Hg<sub>3</sub>Cd<sub>2</sub>Se<sub>2</sub>Te<sub>3</sub> (#44) by MACE-MPA-0 (machine-learned potential) → polycrystalline shear modulus in the Voigt-Reuss-Hill approximation 13.29 GPa, VRH-averaged elastic modulus E 35.45 GPa, Poisson's ratio (Voigt–Reuss–Hill average) 0.334, longitudinal sound velocity v<sub>l</sub> (polycrystalline) 2.840 km/s, polycrystalline transverse sound velocity 1.419 km/s, Debye temperature from elastic constants 145.7 K
SnZrZn<sub>4</sub>SiGeN<sub>8</sub> (#1) by PET-MAD-S 1.6+D3(BJ) (machine-learned potential) → polycrystalline shear modulus in the Voigt-Reuss-Hill approximation 79.16 GPa, VRH-averaged elastic modulus E 205.3 GPa, maximum zone-centre vibrational frequency of the computational cell 818.5 1/cm, enthalpy of mixing ΔH<sub>mix</sub> from the P1 end members Zn<sub>4</sub>Sn<sub>2</sub>SiGeN<sub>8</sub> and Zn<sub>4</sub>Zr<sub>2</sub>SiGeN<sub>8</sub> 0.037 meV atom⁻¹, Poisson's ratio (Voigt–Reuss–Hill average) 0.297, longitudinal sound velocity v<sub>l</sub> (polycrystalline) 6.800 km/s
InAlS3 (R-3) by SevenNet-0 (machine-learned potential) → polycrystalline shear modulus in the Voigt-Reuss-Hill approximation 16.45 GPa, VRH-averaged elastic modulus E 45.84 GPa, elastic stiffness coefficient c<sub>11</sub> 120.9 GPa, elastic stiffness coefficient c<sub>12</sub> 71.22 GPa, elastic stiffness coefficient c<sub>13</sub> 43.36 GPa, elastic stiffness coefficient c<sub>33</sub> 98.52 GPa
zincblende gallium monophosphide by LDA → polycrystalline shear modulus in the Voigt-Reuss-Hill approximation 56.39 GPa, VRH-averaged elastic modulus E 139.9 GPa, elastic stiffness coefficient c<sub>11</sub> 142.9 GPa, elastic stiffness coefficient c<sub>12</sub> 63.43 GPa, elastic stiffness coefficient c<sub>44</sub> 71.31 GPa, Poisson's ratio (Voigt–Reuss–Hill average) 0.241; vs experiment: shear modulus 56.5 GPa, Young's modulus 139 GPa (polycrystal, 298 K), C11 141.2 GPa (zincblende, single crystal, 300 K, n-type, 1-8e16 cm-3), C12 62.53 GPa (zincblende, single crystal, 300 K, n-type, 1-8e16 cm-3), C44 70.33 GPa (single crystal, 300 K), Poisson's ratio 0.31 (single crystal)